First-principles data

formula; symmetry; case; functional; remark; E_f [eV]
Al₆RuSi₂; P31m; neutral Al-on-Si antisite, 27-atom supercell, elemental reference states; LDA; doubtful: it includes the strain energy of another functional's geometry; 0.5
AuGa₂Sc₄Zn; R3̄m; neutral Sc vacancy defect (next to 3 Au, 4 Ga and 1 Zn), 32-atom supercell, elemental reference states; r2SCAN; -; 1.9
InSSbTe₂; P1; neutral In vacancy defect (site 2 of 2), 30-atom supercell, elemental reference states; rVV10; doubtful; 1.6
Ag₅MgY₂; I4/mmm; neutral Ag-on-Mg antisite, 32-atom supercell, elemental reference states; PBEsol; -; 0.4
Ca2Pd4CuAs3; P-4m2; neutral Ca-on-Pd antisite (site 2 of 3), 30-atom cell, from the pure elements; HSE06; doubtful: it includes the strain energy of another functional's geometry; -0.4
CuZn2P2O8; P-1; neutral O vacancy (site 3 of 4), 26-atom cell, from the pure elements; AM05; doubtful: it includes the strain energy of another functional's geometry; 4.0
Cl₂F₁₂Pb₇; P6̄; neutral F vacancy defect (1-fold site), 42-atom supercell, elemental reference states; PBEsol; -; 4.9
CRh₂RuY; P4/mmm; neutral Ru-on-Rh antisite, 30-atom supercell, elemental reference states; r2SCAN+D3(BJ)-ATM; -; 0.4
LiTl2GaF6; P-3m1; neutral F vacancy, 30-atom cell, from the pure elements; SevenNet-0 (machine-learned potential); -; 4.1
CaRhAl11; P-1; neutral Al vacancy (next to 12 Al, 1 Ca and 1 Rh), 26-atom cell, from the pure elements; r2SCAN; -; 0.9
Ga3AlP2As2; Pm; neutral Al-on-Ga antisite (site 2 of 3), 32-atom cell, from the pure elements; LDA; doubtful: it includes the strain energy of another functional's geometry; -0.3
CdHg₄Mg₂Te₇; Cm; neutral native Te interstitial, 42-atom supercell, elemental reference states; r2SCAN; -; 1.3
La₄LuO₉Y; Cm; neutral native O interstitial, 30-atom supercell, elemental reference states; PBEsol; -; 0.8
Ga2Al5As4Sb3; R3m; neutral Sb vacancy (site 3 of 3), 42-atom cell, from the pure elements; SevenNet-l3i5 (machine-learned potential); -; 2.3
Hg6ZnSe3Te4; Cm; neutral Se-on-Te antisite (site 2 of 4), 42-atom cell, from the pure elements; r2SCAN; -; -0.2
ordered Ga₁.₅Al₀.₅NSb; P1; neutral Sb vacancy defect (next to 2 Al, 2 Ga and 4 Sb), 32-atom supercell, elemental reference states; SCAN+rVV10; doubtful: it includes the strain energy of another functional's geometry; 0.9
In₆NPSb₄; Pmm2; neutral In vacancy defect (next to 2 P and 2 Sb), 24-atom supercell, elemental reference states; r2SCAN+SOC; doubtful: it includes the strain energy of another functional's geometry; 3.2
CrLiO₄Rb; P31c; neutral Cr vacancy defect, 42-atom supercell, elemental reference states; HSE06; doubtful: it includes the strain energy of another functional's geometry; 14.6
Ba2In2O5; Pmm2; neutral O vacancy (site 4 of 4), 36-atom cell, from the pure elements; PBEsol; -; 2.6
MoNb₂Se₁₀Ta₂; R3m; neutral Se vacancy defect (site 2 of 10), 45-atom supercell, elemental reference states; rVV10; -; 2.3
Ba5InAl5; P-6m2; neutral C interstitial, 33-atom cell, from the pure elements; r2SCAN; -; 1.3
Co₃RhSb₁₂; R3̄; neutral Sb-on-Co antisite, 32-atom supercell, elemental reference states; r2SCAN; doubtful; 3.9
ordered Ta₀.₅Nb₀.₅Mo₂P₃; P6̄m2; neutral Mo-on-Nb antisite, 48-atom supercell, elemental reference states; SOGGA; doubtful: it includes the strain energy of another functional's geometry; 0.7
ordered Zr₀.₅Ti₀.₅CuSi₂; P4mm; neutral Cu-on-Zr antisite, 32-atom supercell, elemental reference states; PBEsol; -; 3.8
MoNb₂ReSe₈; Pmm2; neutral Re-on-Nb antisite (site 2 of 2), 24-atom supercell, elemental reference states; optB88-vdW; doubtful: it includes the strain energy of another functional's geometry; 1.1
Ge₄InPt₃Sr₂; P4̄m2; neutral Sr vacancy defect, 30-atom supercell, elemental reference states; r2SCAN; -; 3.8
La₈Sn₅Te; I4̄; neutral La vacancy defect (site 1 of 2), 28-atom supercell, elemental reference states; LDA; doubtful: it includes the strain energy of another functional's geometry; 2.6
Nb2RuIr9; P4/mmm; neutral Ru vacancy, 48-atom cell, from the pure elements; SG4; doubtful: it includes the strain energy of another functional's geometry; 1.6
ordered Ta₀.₁₂₅Nb₀.₈₇₅As₀.₃₇₅P₀.₆₂₅; C2; neutral Nb-on-As antisite (next to 6 Nb), 32-atom supercell, elemental reference states; SevenNet-l3i5 (machine-learned potential); -; 3.6
K2Li3I5; C2/m; neutral Li vacancy (4-fold site), 30-atom cell, from the pure elements; SOGGA; doubtful: it includes the strain energy of another functional's geometry; 3.4
Hf₃Te; P1; neutral Hf vacancy defect (next to 10 Hf and 3 Te), 32-atom host supercell, Hf-rich regime; PET-OMat-S (machine-learned potential); -; 1.9
GaPtRh₆; C2/m; neutral Pt vacancy defect, 32-atom supercell, elemental reference states; r2SCAN; -; 1.7